First-principles data

r²SCAN predicts that Ti2WPd (P4/mmm) has a cell volume per atom of 15.7 A^3/atom.